Task: estimate the RPBE//rev-vdW-DF2 result for MoOF2* dissociation to MoOF* + F* at the (111) surface of molybdenum.
Answer: activation barrier from the adsorbed reactant 0.13 eV

Task: estimate the r2SCAN+rVV10//rev-vdW-DF2 result for decomposition of adsorbed CH2NH to adsorbed CH2 and adsorbed NH on Al/Rh-terminated RhAl(110) (remark: the same calculation in rev-vdW-DF2 missed its lab check).
Answer: activation barrier from the adsorbed reactant 1.01 eV and energy of the transition state relative to the gas-phase reactant -0.52 eV